{"formula": "CuGa3As2Te2", "sg": "P-4m2", "case": "neutral Cu vacancy", "xc": "r2SCAN meta-GGA", "change of the net moment by a vacancy [μB]": 0.00}
{"formula": "trigonal PbSb₂O₆ (lead metaantimonate)", "sg": "#162", "case": "neutral O vacancy (V_O)", "xc": "r2SCAN meta-GGA", "change of the net moment by a vacancy [μB]": 0.00}
{"formula": "Sm2Pd5Cu5", "sg": "Cmmm", "case": "neutral Cu vacancy", "xc": "r2SCAN meta-GGA", "remark": "4f moments left out", "change of the net moment by a vacancy [μB]": 0.00}
{"formula": "tetragonal ZnCa₂N₂", "sg": "#139", "case": "neutral Zn vacancy (V_Zn)", "xc": "r2SCAN meta-GGA", "change of the net moment by a vacancy [μB]": 2}
{"formula": "tetragonal ordered AgIn₀.₅Al₀.₅Te₂", "sg": "#82", "case": "neutral Te vacancy (V_Te)", "xc": "r²SCAN+rVV10", "change of the net moment by a vacancy [μB]": 0.00}
{"formula": "tetragonal Pt₃Pd", "sg": "#139", "case": "neutral Pd vacancy (V_Pd)", "xc": "r2SCAN meta-GGA", "change of the net moment by a vacancy [μB]": -3.65}
{"formula": "lanarkite-type dilead molybdate", "case": "neutral O vacancy (V_O)", "xc": "r²SCAN+rVV10", "change of the net moment by a vacancy [μB]": 0.00}
{"formula": "tetragonal SnHgTl₂Te₄", "sg": "#121", "case": "neutral Te vacancy (V_Te)", "xc": "r²SCAN+rVV10", "change of the net moment by a vacancy [μB]": 0.00}
{"formula": "orthorhombic Zn₇AgSr₂", "sg": "#38", "case": "neutral Zn vacancy (V_Zn)", "xc": "r²SCAN+rVV10", "change of the net moment by a vacancy [μB]": 0.00}
{"formula": "rhombohedral CuGeAsTe", "sg": "#160", "case": "neutral Te vacancy (V_Te)", "xc": "r²SCAN+rVV10", "change of the net moment by a vacancy [μB]": 0.00}
{"formula": "orthorhombic InMgCuTe₃", "sg": "#20", "case": "neutral Te vacancy (V_Te)", "xc": "HSE06 hybrid DFT", "change of the net moment by a vacancy [μB]": 0.00}
{"formula": "trigonal Sr₃Ga₃Ge₂TaO₁₄", "sg": "#150", "case": "neutral O vacancy (V_O)", "xc": "r2SCAN meta-GGA", "change of the net moment by a vacancy [μB]": 0.00}